Calculated properties

Al4SnO7 (No. 31); GW (G0W0 from r2SCAN); calculated min. direct gap: 6.55 eV; Z(VBM): 0.80; QP weight at the CBM: 0.84; calculated band gap including spin-orbit coupling: 6.10 eV; calculated direct gap Eg,dir with spin-orbit coupling included: 6.54 eV